Task: estimate the GGA-PBE result for an ultrathin sheet of ordered FeSe$_{0.25}$S$_{0.75}$ (remark: doubtful: the cell and its end members may not have kept one structure).
Answer: energy of mixing from FeS and FeSe as such sheets -3.935 meV/atom